Computed values

Q: What does r²SCAN+rVV10 give for ordered Sn2.5Si0.5O6P (P21, #4)?
A: The crystallographic density D_x is 4.85 g cm⁻³, the signed distance to the hull of all other phases (positive above) is 42 meV/atom and the cohesion energy is 5.20 eV per atom.